First-principles data

Calculations on Zn3 cluster on Rh(111) (most stable horizontal arrangement) with DFT-PBEsol yield a shortest Zn-Zn bond length in the cluster of 2.67 Å, a d_min(Rh_surf) of 2.52 Å, a cluster charge by Bader (QTAIM) partitioning of 0.77 e, a ms of the cluster (Hirshfeld, net) of 0.0 Bohr magnetons and an adhesion energy relative to the free cluster frozen in its supported geometry (positive = bound) of 5.74 eV.

Calculations on a 3-atom Zn cluster on bare β-Si3N4(0001) (most favorable stacked or standing-up configuration) with r2SCAN+rVV10 (remark: the surface is metastable, as it has a lower form) yield a shortest Zn-Zn bond length in the cluster of 2.42 Å, a d_min(N_surf) of 2.00 Å, a cluster charge by Bader (QTAIM) partitioning of 1.50 e, a ms of the cluster (Hirshfeld, net) of 0.0 Bohr magnetons and an adhesion energy relative to the free cluster frozen in its supported geometry (positive = bound) of 4.37 eV.

With r2SCAN+rVV10, we obtain for a supported Zn_6 cluster on bare TiC(100) (most stable horizontal arrangement) a shortest Zn-Zn bond length in the cluster of 2.39 Å, a d_min(C_surf) of 2.02 Å, a cluster charge by Bader (QTAIM) partitioning of 1.16 e, a ms of the cluster (Hirshfeld, net) of 0.0 Bohr magnetons and an adhesion energy relative to the free cluster frozen in its supported geometry (positive = bound) of 7.21 eV.

With r2SCAN+rVV10, we obtain for Zn4 cluster on freestanding monolayer MoS2 with one in 16 top S atoms missing (most favorable stacked or standing-up configuration) a shortest Zn-Zn bond length in the cluster of 2.35 Å, a d_min(S_surf) of 2.50 Å, a cluster charge by Bader (QTAIM) partitioning of 0.84 e, a ms of the cluster (Hirshfeld, net) of 0.2 Bohr magnetons and an adhesion energy relative to the free cluster frozen in its supported geometry (positive = bound) of 3.90 eV.